Computed values

[PBE] TiCoCu2 (Pmmm), (110) surface, 6.5 Å film: work function = 4.45 eV
[PBEsol] Cu3Ni(010) slab (C2/m), t_film = 5.0 Å: work function = 4.46 eV
[LDA] WMoSi4 (P4/mmm), (110) surface, 9.0 Å film: work function = 4.54 eV
[PBEsol] Zn3CaO4(010) slab (Amm2), t_film = 7.8 Å (remark: doubtful: the cell's symmetry or starting geometry may have kept it from a lower structure): work function = 5.36 eV
[PBEsol] L12 Zn3Nb(111) slab, t_film = 9.1 Å: work function = 4.28 eV
[PBEsol] MoTi3Si2C6(100) slab (C2), t_film = 4.8 Å: work function = 4.28 eV
[PBEsol] Ni3Ru(100) slab (Pmmn), t_film = 4.1 Å: work function = 5.26 eV
[LDA] Al4Ni3(001) slab (C2/m), t_film = 4.5 Å: work function = 4.50 eV
[PBEsol] orthorhombic nickel monogermanide(001) slab, t_film = 8.6 Å: work function = 4.56 eV
[PBE] tantalum(IV) selenide, free-standing 2D crystal: work function = 5.38 eV
[r²SCAN] PbAu2Na2Ge(010) slab (Cm), t_film = 9.3 Å: work function = 3.71 eV
[PBE+rVV10L] NiPdGe2(100) slab (Pmn21), t_film = 5.3 Å: work function = 4.42 eV
[PBE] SnCaSr(010) slab (Pnma), t_film = 7.7 Å: work function = 3.35 eV
[MS2] stage-1 LiC6(10-10) slab, t_film = 3.7 Å: work function = 6.33 eV
[PBE] SnInAg(11-20) slab (P3m1), t_film = 5.1 Å: work function = 4.10 eV
[PBEsol] ZrGeTe (P4/nmm), (100) surface, 5.8 Å film: work function = 4.38 eV